{"formula": "IrAl2", "sg": "P-62m", "case": "(10-10) surface, 18.4 Å film", "xc": "GGA-PBEsol", "D(E) averaged from about 0.2 eV below to about 0.2 eV above EF [states/eV per atom]": 0.343}
{"formula": "monoclinic Sc2CuGa2(010) surface", "sg": "C2/m", "case": "6.2-Å-thick slab", "xc": "HSE", "D(E) averaged from about 0.2 eV below to about 0.2 eV above EF [states/eV per atom]": 0.782}